DFT (r2SCAN) predicts that tetragonal Pd$_3$Zn in I4/mmm, #139 (remark: without LO-TO splitting) has a highest Γ-point phonon frequency of 217 cm-1.
hybrid DFT (HSE06) gives hexagonal yttrium disilicide (+2.4% shear strain between [0001] and [1-100]) (remark: without LO-TO splitting) a highest Γ-point phonon frequency of 420 cm-1.
SevenNet-0+D3(BJ) (machine-learned potential) gives monoclinic Al$_2$Se$_5$ in C2/m, #12 (remark: without LO-TO splitting) a highest Γ-point phonon frequency of 400 cm-1.
hybrid DFT (HSE06) predicts that trigonal SnSiC in P-3m1, #164 (on the lattice of GeSiC) (remark: without LO-TO splitting) has a highest Γ-point phonon frequency of 1036 cm-1.
hybrid DFT (HSE06) gives orthorhombic PdSn in Cmcm, #63 (remark: without LO-TO splitting) a highest Γ-point phonon frequency of 172 cm-1.
DFT (r2SCAN) predicts that NbCu2 in Immm (remark: without LO-TO splitting) has a highest Γ-point phonon frequency of 231 cm-1.
DFT (r2SCAN) predicts that cubic BaFeO3 in Pm-3m (remark: without LO-TO splitting) has a highest Γ-point phonon frequency of 448 cm-1.
HISS gives LaScNi2Sn2 in P-3m1 (at 2 GPa) (remark: without LO-TO splitting) a highest Γ-point phonon frequency of 249 cm-1.
hybrid DFT (HSE06) gives Na2PbSnCl6 in R3 (remark: without LO-TO splitting) a highest Γ-point phonon frequency of 236 cm-1.
DFT (r2SCAN) gives orthorhombic NiB (nickel monoboride) in Cmcm, #63 (+1.5% shear strain between [010] and [100]) (remark: without LO-TO splitting) a highest Γ-point phonon frequency of 796 cm-1.
r2SCAN+D3(BJ) predicts that rhombohedral As$_2$SSe$_2$ in R-3m, #166 (+3% biaxial strain in the (0001) plane, other dimensions held) (remark: without LO-TO splitting) has a highest Γ-point phonon frequency of 254 cm-1.
r2SCAN+rVV10 predicts that monoclinic PbFe$_2$I$_6$ in C2/m, #12 (remark: without LO-TO splitting) has a highest Γ-point phonon frequency of 166 cm-1.
DFT-PBEsol gives orthorhombic Ca$_2$ZnTe$_2$S in Immm, #71 (remark: without LO-TO splitting) a highest Γ-point phonon frequency of 261 cm-1.
hybrid DFT (HSE06) predicts that cubic Mg$_2$YAg in F-43m, #216 (remark: without LO-TO splitting) has a highest Γ-point phonon frequency of 244 cm-1.
DFT-PBEsol gives ilmenite-type ZnSnO3 in R-3 (remark: without LO-TO splitting) a highest Γ-point phonon frequency of 607 cm-1.
DFT (LDA) predicts that gamma-H$_4$NI (remark: without LO-TO splitting) has a highest Γ-point phonon frequency of 3009 cm-1.